Formula & Space group & System & experiment & Theory & Result \\
\hline
ThH2Se & Pmmn & - & - & r²SCAN & V$_{zz}$(Th) 22.9 ×10²¹ V/m²; quadrupole asymmetry parameter for thorium 0.56; magnitude of C$_{Q}$(Th) 1723 MHz; highest nuclear quadrupole resonance frequency of thorium 490 MHz; V$_{zz}$(H) -0.52 ×10²¹ V/m²; quadrupole asymmetry parameter for hydrogen 0.06 \\
K4Ac3PaSe8 & R-3m & - & - & r2SCAN+rVV10 & PDOS(E$_{F}$) of actinium 6d orbitals per eV per atom of Ac 0.42; PDOS(E$_{F}$) of actinium 5f orbitals per eV per atom of Ac 0.019; PDOS(E$_{F}$) of protactinium 6d orbitals per eV per atom of Pa 0.43; PDOS(E$_{F}$) of protactinium 5f orbitals per eV per atom of Pa 1.88; PDOS(E$_{F}$) of selenium 4p orbitals per eV per atom of Se 0.029 \\
Ba$_{2}$Cu$_{2}$ZrS$_{5}$ & C2/m & - & - & r2SCAN shifted to the HSE06 gap & principal refractive index at 589 nm (11° from a) 2.64; index of refraction for b-polarized light (589 nm) 2.93; index of refraction at 589 nm for light polarized 15° from the c-axis 3.19 \\
Ca4Mn2O7 & Cmce & - & - & HSE & calculated minimum direct energy gap 3.79 eV \\
Sr$_{3}$YMg$_{4}$ & P4/mmm & - & - & r²SCAN & optical absorption per unit volume of a small spherical particle in water between 400 and 700 nm 30 μm²/μm³; optical absorption per unit volume of a small spherical particle in water between 700 and 1350 nm 9.4 μm²/μm³ \\
Y$_{2}$NiSb$_{2}$ & P6$_{3}$/mmc & antimony-121 Mössbauer spectra & - & r²SCAN & site-averaged isomer shift δ$_{IS}$ (rel. to InSb) 2.01 mm/s \\
CsKHfO$_{3}$ & Cmcm & - & - & r²SCAN & magnitude of C$_{Q}$(K) 3.06 MHz; highest nuclear quadrupole resonance frequency of potassium 1.65 MHz; V$_{zz}$(Hf) -16.0 ×10²¹ V/m²; quadrupole asymmetry parameter for hafnium 0.77; magnitude of C$_{Q}$(Hf) 1303 MHz; highest nuclear quadrupole resonance frequency of hafnium 262 MHz \\
Ba$_{3}$Ho$_{2}$WO$_{9}$ & P-3m1 & - & - & r²SCAN & average net Bader charge per Ba atom 1.59 e; average net Bader charge per Ho atom 2.14 e; average net Bader charge per W atom 3.15 e; average net Bader charge per O atom -1.36 e \\
AuP$_{10}$ & P-1 & - & - & r2SCAN+rVV10 & energy above the convex hull 8 meV per atom; cohesive energy (E$_{coh}$) 3.60 eV atom⁻¹; theoretical density 3.59 g/cm^3; formation energy E$_{f}$ calculated with spin–orbit coupling (SOC) -0.029 eV atom⁻¹ \\
YCoSi$_{3}$ & Cmmm & - & - & r²SCAN & Y 4d orbital occupancy per atom 2.3; barycentre of the filled part of the Y 4d band referenced to the Fermi energy -2.83 eV; Co 3d orbital occupancy per atom 8.1; barycentre of the filled part of the Co 3d band referenced to the Fermi energy -1.92 eV; Si 3p orbital occupancy per atom 2.8; barycentre of the filled part of the Si 3p band referenced to the Fermi energy -3.57 eV \\
HfFeZn$_{2}$ & Cmcm & - & - & r²SCAN & average atomic basin volume of hafnium from Bader analysis 15.2 Å³; average atomic basin volume of iron from Bader analysis 15.4 Å³; average atomic basin volume of zinc from Bader analysis 15.4 Å³ \\
LiMn$_{2}$O$_{4}$ & C2/m & - & LiMn2O4 (spinel, Fd-3m): density = 4.28 g/cm³ & r2SCAN+U & energy above the convex hull 3 meV per atom; theoretical density 4.26 g/cm^3 \\
Nb4GaAlC2 & P-6m2 & - & - & r²SCAN & magnitude of C$_{Q}$(Al) 14.8 MHz; highest nuclear quadrupole resonance frequency of aluminum 4.43 MHz; V$_{zz}$(C) 0.13 ×10²¹ V/m²; quadrupole asymmetry parameter for carbon 0.00 \\
Ba$_{2}$CuMgCr$_{2}$F$_{14}$ & C2/c & - & - & r2SCAN+U shifted to the HSE06 gap & E$_{onset}$ (direct absorption, α = 1/μm) 4.81 eV; calculated onset–gap separation (E$_{onset}$ − E$_{gap}$) 0.38 eV; E$_{onset}$ (direct absorption, α = 10/μm) 5.02 eV; direct-transition absorption coefficient α(589 nm) 0.00 per μm; ideal solar conversion efficiency of a 0.5 micron thick PV cell without phonon-assisted absorption 0.0 % \\
WPd$_{2}$Au & P4/mmm & - & - & r²SCAN & plasma frequency 6.40 eV; square root of the mean-square Fermi velocity 7.11 ×10⁵ m/s; ρλ 9.38 ×10⁻¹⁶ Ω m²; ω$_{p}$,min 5.24 eV; largest principal plasma frequency 6.90 eV; resistivity × MFP along the best axis 8.21 ×10⁻¹⁶ Ω m² \\
BaMnP$_{2}$Se$_{8}$ & P-3 & - & - & r2SCAN+rVV10 & plasma frequency 0.30 eV; square root of the mean-square Fermi velocity 1.25 ×10⁵ m/s; ρλ 775 ×10⁻¹⁶ Ω m²; ω$_{p}$,min 0.18 eV; largest principal plasma frequency 0.34 eV; resistivity × MFP along the best axis 610 ×10⁻¹⁶ Ω m² \\